First-principles data

- gas-phase dissociative ionization e⁻ + Zr(NMe2)2 → Zr(NMe2)⁺ (rearranged) + NMe2 + 2 e⁻: r2SCAN-D4//ωB97X-D3(BJ) (remark: not checked against measurements; a ground state's spin is unsure) thermochemical threshold energy at 0 K 9.32 eV
- gas-phase dissociative ionization e⁻ + tBu → Me2C=CH2⁺ + H + 2 e⁻, parent molecule: tert-butyl radical: CCSD(T)//ωB97X-D3(BJ) (remark: not checked against measurements) thermochemical threshold energy at 0 K 10.66 eV
- gas-phase dissociative ionization e⁻ + Ru(CO)3(NCMe) → Ru(CO)3 + MeCN⁺ + 2 e⁻, NCMe: acetonitrile: PBE0-D3(BJ)//ωB97X-D3(BJ) (remark: not checked against measurements) thermochemical threshold energy at 0 K 13.25 eV
- gas-phase dissociative electron attachment e⁻ + CuCp(OH2) → Cu(OH2)⁻ (as loosely held pieces) + Cp: B2GP-PLYP-D3(BJ)//ωB97X-D3(BJ) (remark: not checked against measurements) thermochemical threshold energy at 0 K 1.75 eV
- gas-phase reaction e + CrO₂(OH)₂ → CrO(OH)₂ + O⁺ + 2e: PBE0-D3(BJ)//ωB97X-D3(BJ) (remark: not checked against measurements; the double hybrid and the other functionals disagree) thermochemical threshold energy at 0 K 17.83 eV
- electron-induced dipolar dissociation of gaseous W(NH₂)₂ into W(NH₂)⁺ and NH₂⁻: CCSD(T)//ωB97X-D3(BJ) (remark: not checked against measurements; a ground state's spin is unsure) thermochemical threshold energy at 0 K 10.06 eV
- YBr₂⁺ + Br + 2e⁻ channel in electron ionization of gaseous YBr₃: ωB97M-V//ωB97X-D3(BJ) (remark: not checked against measurements) thermochemical threshold energy at 0 K 11.15 eV
- gas-phase dissociative ionization e⁻ + Si(vinyl)Cl3 → SiCl3⁺ + C2H3 + 2 e⁻: r2SCAN-D4//ωB97X-D3(BJ) (remark: not checked against measurements) thermochemical threshold energy at 0 K 11.92 eV